* ordered MnAs3.5P0.5 (P1): HSE average volume per atom 17.3 Å³ per atom